{"compound": "α-quartz silicon(IV) oxide", "space_group": "P3221, no. 154", "system": "pair made of substitutional Ge on the Si site and substitutional Sn on the Si site, μ_tot(q = 0) = 0 μB, μ_tot(q = -1) = 1 μB", "method": "DFT-HSE06", "remark": "the same atoms are lower as another defect", "(0/−) level relative to the valence band maximum [eV]": 6.08, "(0/−) level's depth below the conduction band minimum [eV]": 1.74}
{"compound": "adsorbed Cl atom on suspended monolayer WS2 (2H phase) under 2% biaxial compression", "method": "r²SCAN+rVV10 with spin–orbit coupling", "remark": "such values missed their lab check", "(+/0) level relative to the valence band maximum [eV]": -0.30, "(+/0) level's depth below the conduction band minimum [eV]": 2.06, "absolute (+1/0) transition level (vacuum level = 0) [eV]": -5.95, "(0/−) level relative to the valence band maximum [eV]": 0.82, "(0/−) level's depth below the conduction band minimum [eV]": 0.95, "absolute (0/-1) transition level (vacuum level = 0) [eV]": -4.84}
{"compound": "alpha-Al2O3", "space_group": "R-3c", "system": "Pt on Al's site, net spin 1 μB at charge +2 and 0 μB at charge +1", "method": "DFT-HSE06", "(2+/+) level relative to the valence band maximum [eV]": 0.10, "(2+/+) level's depth below the conduction band minimum [eV]": 8.01}
{"compound": "rutile germanium(IV) oxide", "system": "substitutional Ni on the Ge site, μ_tot(q = 0) = 0 μB, μ_tot(q = -1) = 1 μB", "method": "DFT-r2SCAN", "remark": "this method missed its lab check", "(0/−) level relative to the valence band maximum [eV]": 0.88, "(0/−) level's depth below the conduction band minimum [eV]": 1.62}